formula & symmetry & method & remark & energy of mixing from Al2PSb and Ga2PSb in the I-42d structure [meV/atom] \\
\hline
AlGa$_{3}$P$_{2}$Sb$_{2}$ & C2, No. 5 & MS2 & doubtful: it includes the strain energy of another functional's geometry & 1.833 \\